Calculated properties

Q: What does transition-state theory on r²SCAN+rVV10 give for the etch step (*O)3SiF + COF2(g) → (*O)2SiF2 + *OCOF (COF2 breaking the Si-O back bond) on amorphous SiO2 with an areal fluorine density of 4.1 atoms/nm² (Si site with initial bond lengths Si-F 1.56 Å and Si-O 1.61, 1.62, 1.64 Å, breaking the 1.64 Å bond, 1.45 nm² cell) (remark: this method missed its lab check on barriers; one patch of a glass that a learned potential made; one site of one small amorphous model; the surface is metastable, as it has a lower form)?
A: The log10 of the rate of crossing the barrier in s⁻¹ (from the gas at 1 Torr, per free site, 25 °C) is -23.2, the log10 of the rate of crossing the barrier in s⁻¹ (from the gas at 1 Torr, per free site, 250 °C) is -13.0, the log10 of the rate of crossing the barrier in s⁻¹ (from the gas at 1 Torr, per free site, 600 °C) is -7.4, the log10 of the rate constant of crossing the barrier in s⁻¹ (from the adsorbed state, 25 °C) is -18.1, the log10 of the rate constant of crossing the barrier in s⁻¹ (from the adsorbed state, 250 °C) is -5.5 and the log10 of the rate constant of crossing the barrier in s⁻¹ (from the adsorbed state, 600 °C) is 1.2.